Calculations on the etch step (*O)2SiF2 + CH3F(g) → (*O)SiF3 + *OCH3 (CH3F breaking the Si-O back bond; once the site has reacted with 1 HF) on a-SiO2 (4.1 OH/nm²) (at the Si that starts bonded to F at 1.57, F at 1.58, O at 1.60 and O at 1.61 Å, whose 1.61 Å bond breaks, 1.45 nm² cell) with RPBE//r2SCAN+rVV10 (remark: r2SCAN+rVV10 missed its lab check on barriers; one patch of a glass that a learned potential made; one site of one small amorphous model; the surface is metastable, as it has a lower form) yield a barrier height ΔE‡ above the adsorbed pre-reaction complex of 2.57 eV, a transition-state energy minus the sum of the isolated reactant energies of 2.63 eV, an activation energy of the reverse reaction of 2.74 eV and an overall activation energy (maximum energy increase from any state to any subsequent state) of 2.63 eV. With RPBE//r2SCAN+rVV10, we obtain for the reaction H* + H* → H2(g) (recombinative desorption) with one atom from each of two neighbouring top atoms that aren't dimerised (SiH-H and GeH-H) on (2×1) phase of H-covered Si(001) (2.36 nm² cell) (remark: r2SCAN+rVV10 missed its lab check on barriers; a lower path may exist) an activation energy barrier (Ea) of 2.22 eV and a backward barrier from the adsorbed products of 2.42 eV.